DFT results

compound & space group & system & theory & remark & result \\
\hline
tetragonal TiCaO$_3$ perovskite & - & - & MACE-MPA-0 (machine-learned potential) & - & minimum optical phonon frequency ω$_{min}$ at the Γ point (imaginary modes negative) -115.9 1/cm \\
BiZnSrF & P4/nmm, no. 129 & +1.5% (001) biaxial strain, out-of-plane dimension fixed & DFT-r2SCAN & - & mean nearest-neighbour distance 2.685 Å; shortest bond length from Sr to its first coordination sphere 2.549 Å; first-shell Sr bond distance (max.) 2.549 Å \\
NiPd$_2$PtGe$_4$ & Pm, no. 6 & - & HSE12s & - & calculated E$_g$ 0.00 eV \\
Pb$_3$Te$_2$Br$_2$ & C2/m, no. 12 & +1.5% (001) biaxial strain, out-of-plane dimension fixed & DFT-HSE06 & - & photon energy at which the absorption coefficient reaches 10 μm⁻¹ 2.188 eV; reflectance (589 nm) 36.98 %; index of refraction at 589 nm 4.083; k (589 nm) 0.279; index of refraction at 193 nm 0.863; k (193 nm) 1.268 \\
Ir$_7$V & P$\bar{6}$m2, no. 187 & - & DFT-r2SCAN & - & DOS within ~0.2 eV of E$_F$ 0.834 states/eV per atom; Voigt–Reuss–Hill shear modulus 169.7 GPa; Hill Young's modulus E$_H$ 440.3 GPa; elastic stiffness c11 640.0 GPa; elastic stiffness c12 217.7 GPa; elastic stiffness c13 213.9 GPa \\
IrAgZnGa & F-43m & - & DFT-PBEsol & - & elastic stiffness c44 80.65 GPa; ν (Hill average) 0.410 \\
Ru$_3$V$_5$ & P4/mmm, no. 123 & biaxial ε$_∥$ = +1.5%, (001) plane & rVV10 & - & DOS within ~0.2 eV of E$_F$ 1.187 states/eV per atom; strain-induced change in total energy 7.412 meV atom⁻¹; avg. in-plane stress (+ = tension) 5.756 GPa \\
Cu$_4$Y$_2$As$_5$ & I4/mmm, no. 139 & under uniaxial strain of -0.8% in the [110] direction & PET-MAD-S 1.6 (machine-learned potential) & - & strain-induced change in total energy 0.398 meV atom⁻¹; axial stress under uniaxial loading (tensile positive) -0.920 GPa \\
ScCdMgN & P2$_1$/m, no. 11 & Pm atomic arrangement with 56% mixed pairs & AM05 & - & DOS within ~0.4 eV of E$_F$ 0.602 states/eV per atom \\
Co$_4$Pt$_4$Si$_3$Ge & Pm, no. 6 & - & PET-OMat-S (machine-learned potential) & - & minimum optical phonon frequency ω$_{min}$ at the Γ point (imaginary modes negative) 57.92 1/cm \\
Ir3Fe & P63/mmc & - & DFT-HSE06 & not the ground state & calculated E$_g$ 0.00 eV \\
AlCo$_4$Hf$_3$ & R$\bar{3}$m, no. 166 & - & DFT-HSE06 & - & polycrystalline shear wave velocity 2.967 km/s; Debye temperature from elastic constants 392.8 K \\
eta-Mn$_3$N$_2$ & I4/mmm, no. 139 & ferromagnetic (100) planes stacked antiferromagnetically & DFT-r2SCAN & - & magnetic moment 0.00 μB per atom \\
GaAlNa$_2$SSe$_3$ & P1, no. 1 & fixed Cu$_2$AlGaSSe$_3$ cell & r2SCAN0 & - & calculated E$_g$ 4.48 eV \\
Pd$_3$Au & Cmmm, no. 65 & pressurized to 4.5 GPa & OFR2 & - & DOS within ~0.2 eV of E$_F$ 1.431 states/eV per atom; mean Fermi speed 2.815 10⁵ m/s \\
PdNi3B2 & Fmm2 & +2% uniaxial strain along [100], other dimensions held & BEEF-vdW & - & DOS within ~0.2 eV of E$_F$ 0.586 states/eV per atom; strain-induced change in total energy 3.543 meV atom⁻¹; axial stress under uniaxial loading (tensile positive) 5.819 GPa \\
BaSiOSe$_2$ & P2$_1$2$_1$2$_1$, no. 19 & - & DFT-r2SCAN & - & formation energy -2.09 eV/atom \\
Sn$_8$TeSe$_7$ & Cm, no. 8 & - & r2SCAN+rVV10 & - & formation energy -0.44 eV/atom \\
ZnCdSr$_2$O$_2$S$_2$ & P3m1, no. 156 & - & DFT-HSE06 & - & cell volume per atom 20.5 A^3/atom \\
Cu$_4$Pd$_3$Rh & I4/mmm, no. 139 & - & MACE-MPA-0 (machine-learned potential) & - & minimum optical phonon frequency ω$_{min}$ at the Γ point (imaginary modes negative) 85.81 1/cm \\
AgAuCl$_6$ & P312, no. 149 & biaxial ε$_∥$ = +0.75%, (0001) plane & DFT-PBEsol & doubtful: the gap is so narrow that the bands may be crossed or inverted & calculated E$_g$ 0.06 eV \\
anticotunnite Li$_2$O & - & - & DFT (LDA) & - & calculated minimum direct energy gap 5.766 eV \\
Pt$_6$Co$_5$ & Immm, no. 71 & - & HSEsol & doubtful: it relaxed to a cell whose proportions differ from the given one's by over 8% & magnetic moment 1.22 μB per atom \\
dolomite-type CdMgC$_2$O$_6$ & R$\bar{3}$, no. 148 & under uniaxial strain of -3% in the [11$\bar{2}$0] direction & DFT-r2SCAN & doubtful & directionally averaged hole effective mass (harmonic mean) 2.547 m_0 \\